First-principles data

transition-state theory with Eckart tunneling on PBE0-D3(BJ)//ωB97X-D3(BJ) gives the gas-phase abstraction Ir(cod)Cp + H → Ir(cyclo[CH2CH2CHCHCH2CHCHCH])Cp + H2 (cod: 1,5-cyclooctadiene) (remark: not checked against measurements) a log10 rate constant (cm3 molecule-1 s-1, 100 °C, high-P limit) of -11.3, a log10 rate constant (cm3 molecule-1 s-1, 200 °C, high-P limit) of -11.1, a log10 rate constant (cm3 molecule-1 s-1, 300 °C, high-P limit) of -11.0 and a log10 rate constant (cm3 molecule-1 s-1, 400 °C, high-P limit) of -10.9.

transition-state theory with Eckart tunneling on PBE0-D3(BJ)//ωB97X-D3(BJ) gives the gas-phase reaction Ru(cyclo[CHCHCHCHN])(EtCp) + Si(OH)3(Si(OH)3) → Ru(Si(OH)3)(EtCp) + Si(OH)3(cyclo[NCHCHCHCH]) (second reactant: a molecular model of an oxygen vacancy, which is an Si-Si bond; surface modeled: silica) (remark: not checked against measurements; in ωB97M-V at 300 °C it's limited by the products' separation, so only an upper bound; the new group bends back onto the metal, which a surface may not allow; another of the model's groups binds in the highest saddle, which may lie too low) a log10 rate constant (cm3 molecule-1 s-1, 100 °C, high-P limit) of -28.9, a log10 rate constant (cm3 molecule-1 s-1, 200 °C, high-P limit) of -24.6, a log10 rate constant (cm3 molecule-1 s-1, 300 °C, high-P limit) of -21.8 and a log10 rate constant (cm3 molecule-1 s-1, 400 °C, high-P limit) of -20.2.

transition-state theory with Eckart tunneling on PBE0-D3(BJ)//ωB97X-D3(BJ) predicts that the gas-phase protolysis MoCp2Cl2 + HI → MoCp2ClI + HCl (remark: the same calculation in ωB97M-V missed its lab check on rates; spin-contaminated) has a log10 rate constant (cm3 molecule-1 s-1, 100 °C, high-P limit) of -21.6, a log10 rate constant (cm3 molecule-1 s-1, 200 °C, high-P limit) of -20.0, a log10 rate constant (cm3 molecule-1 s-1, 300 °C, high-P limit) of -18.9 and a log10 rate constant (cm3 molecule-1 s-1, 400 °C, high-P limit) of -18.1.

transition-state theory with Eckart tunneling on ωB97M-V//ωB97X-D3(BJ) gives the gas-phase proton-transfer reaction Sn(CH3)2(OH)2 + H2O → Sn(CH3)(OH)3 + CH4 (remark: this method missed its lab check on rates) a log10 rate constant (cm3 molecule-1 s-1, 100 °C, high-P limit) of -31.5, a log10 rate constant (cm3 molecule-1 s-1, 200 °C, high-P limit) of -28.0, a log10 rate constant (cm3 molecule-1 s-1, 300 °C, high-P limit) of -25.5 and a log10 rate constant (cm3 molecule-1 s-1, 400 °C, high-P limit) of -23.8.

transition-state theory with Eckart tunneling on PBE0-D3(BJ)//ωB97X-D3(BJ) predicts that the gas-phase protolysis Al(CH3)3 + CH3CH2OH → Al(CH3CH2O)(CH3)2 + CH4 (remark: the same calculation in ωB97M-V missed its lab check on rates; overstated, as the saddle lies below the reactants) has a log10 rate constant (cm3 molecule-1 s-1, 100 °C, high-P limit) of -11.0, a log10 rate constant (cm3 molecule-1 s-1, 200 °C, high-P limit) of -11.8, a log10 rate constant (cm3 molecule-1 s-1, 300 °C, high-P limit) of -12.2 and a log10 rate constant (cm3 molecule-1 s-1, 400 °C, high-P limit) of -12.5.

transition-state theory with Eckart tunneling on PW6B95-D3(BJ)//ωB97X-D3(BJ) gives the gas-phase abstraction reaction of Ga(C2H5)3 with NH2 to give Ga(CH3CH)(C2H5)2 and NH3 (remark: overstated, as the saddle lies below the reactants) a log10 rate constant (cm3 molecule-1 s-1, 100 °C, high-P limit) of -11.7, a log10 rate constant (cm3 molecule-1 s-1, 200 °C, high-P limit) of -12.0, a log10 rate constant (cm3 molecule-1 s-1, 300 °C, high-P limit) of -12.1 and a log10 rate constant (cm3 molecule-1 s-1, 400 °C, high-P limit) of -12.2.

transition-state theory with Eckart tunneling on PW6B95-D3(BJ)//ωB97X-D3(BJ) predicts that the homogeneous gas reaction SiH(CH3)3 + SiCl2 → CH3SiH(CH3)SiCl2CH3 (bond insertion) (remark: the same calculation in ωB97M-V missed its lab check on rates; may be far slower at low pressure) has a log10 rate constant (cm3 molecule-1 s-1, 100 °C, high-P limit) of -28.5, a log10 rate constant (cm3 molecule-1 s-1, 200 °C, high-P limit) of -25.7, a log10 rate constant (cm3 molecule-1 s-1, 300 °C, high-P limit) of -23.8 and a log10 rate constant (cm3 molecule-1 s-1, 400 °C, high-P limit) of -22.5.

transition-state theory with Eckart tunneling on PBE0-D3(BJ)//ωB97X-D3(BJ) gives the gas-phase proton-transfer reaction Si(OCH3)3(OH) + H2O → Si(OCH3)2(OH)2 + CH3OH (remark: the same calculation in ωB97M-V missed its lab check on rates) a log10 rate constant (cm3 molecule-1 s-1, 100 °C, high-P limit) of -26.2, a log10 rate constant (cm3 molecule-1 s-1, 200 °C, high-P limit) of -23.8, a log10 rate constant (cm3 molecule-1 s-1, 300 °C, high-P limit) of -22.2 and a log10 rate constant (cm3 molecule-1 s-1, 400 °C, high-P limit) of -21.0.